crystal  symmetry  method  remark  result
Ga5BP6  No. 25  DFT (r2SCAN)  -  density 4.044 g/cm³; mean distance to the nearest neighbour 2.231 Å; lattice constant a 3.738 Å; lattice constant b 11.27 Å; lattice constant c 5.315 Å; mean distance from the P site to its first shell of neighbours 2.281 Å
AgPdZn2  No. 123  DFT (r2SCAN)  -  density 9.772 g/cm³; mean distance to the nearest neighbour 2.673 Å; lattice constant a 4.270 Å; lattice constant c 3.216 Å; mean distance from the Ag site to its 8 nearest neighbours 2.673 Å
ZrGe2  No. 70  DFT (r2SCAN)  -  density 7.239 g/cm³; mean distance to the nearest neighbour 2.733 Å; lattice constant a 5.257 Å; lattice constant b 9.003 Å; lattice constant c 9.168 Å; mean distance from the Ge site to its 10 nearest neighbours 2.907 Å
NbRuCu4  F-43m  DFT (r2SCAN)  -  density 9.834 g/cm³; mean distance to the nearest neighbour 2.506 Å; lattice constant a 6.714 Å; mean distance from the Ru site to its 16 nearest neighbours 2.814 Å
Gd2Ru3Pt  No. 166  DFT (PBEsol)  -  density 12.79 g/cm³; mean distance to the nearest neighbour 2.776 Å; lattice constant a 5.209 Å; lattice constant c 13.47 Å; mean distance from the Gd site to its 16 nearest neighbours 3.147 Å
SrPtO3  P63mc  hybrid DFT (HSE06)  -  density 7.491 g/cm³; mean distance to the nearest neighbour 2.104 Å; lattice constant a 5.546 Å; lattice constant c 5.504 Å; mean distance from the Pt site to its 6 nearest neighbours 2.010 Å
Hg3STe2  Cmc21  DFT (r2SCAN)  -  density 7.676 g/cm³; mean distance to the nearest neighbour 2.664 Å; lattice constant a 13.49 Å; lattice constant b 7.739 Å; lattice constant c 7.369 Å; mean distance from Te to its 4 nearest neighbours 2.842 Å
AuCuGa2O4  P-6m2  DFT (r2SCAN)  -  density 8.402 g/cm³; mean distance to the nearest neighbour 1.949 Å; lattice constant a 2.986 Å; lattice constant c 11.88 Å; mean distance from the Au site to its 2 nearest neighbours 2.095 Å
Pt4Al3GaGe4  No. 215  DFT (r2SCAN)  -  density 9.697 g/cm³; mean distance to the nearest neighbour 2.560 Å; lattice constant a 5.936 Å; mean distance from Al to its 4 nearest neighbours 2.560 Å; mean distance from Ga to its 4 nearest neighbours 2.601 Å
KRbTiF4Cl2  No. 8  hybrid DFT (HSE06)  -  density 2.746 g/cm³; mean distance to the nearest neighbour 2.197 Å; lattice constant a 12.47 Å; lattice constant b 6.006 Å; lattice constant c 5.162 Å; β of the conventional cell 93.17 °
SrCaAlGa  No. 216  DFT (PBEsol)  -  density 3.521 g/cm³; mean distance to the nearest neighbour 3.251 Å; lattice constant a 7.509 Å; mean distance from the Al site to its 8 nearest neighbours 3.251 Å
RbLiWO4  No. 82  hybrid DFT (HSE06)  -  density 4.191 g/cm³; mean distance to the nearest neighbour 1.972 Å; lattice constant a 5.798 Å; lattice constant c 8.021 Å; mean distance from the Rb site to its 12 nearest neighbours 3.278 Å
CdMg7S5Se3  No. 156  DFT (r2SCAN)  -  density 2.899 g/cm³; mean distance to the nearest neighbour 2.481 Å; lattice constant a 4.100 Å; lattice constant c 26.75 Å; mean distance from the Mg site to its 4 nearest neighbours 2.507 Å
Sc6InGaN8  R3m  DFT (r2SCAN)  -  density 5.210 g/cm³; mean distance to the nearest neighbour 2.234 Å; lattice constant a 3.184 Å; lattice constant c 61.68 Å; mean distance from the Ga site to its 6 nearest neighbours 2.182 Å
K2CrH5  No. 123  hybrid DFT (HSE06)  not the ground state  density 1.737 g/cm³; mean distance to the nearest neighbour 2.008 Å; lattice constant a 6.001 Å; lattice constant c 3.589 Å; mean distance from K to its 10 nearest neighbours 2.845 Å
BaSrCl4  P4/mmm  DFT (r2SCAN)  -  density 3.306 g/cm³; mean distance to the nearest neighbour 3.076 Å; mean distance from Sr to its 8 nearest neighbours 3.062 Å; mean distance from Ba to its 8 nearest neighbours 3.148 Å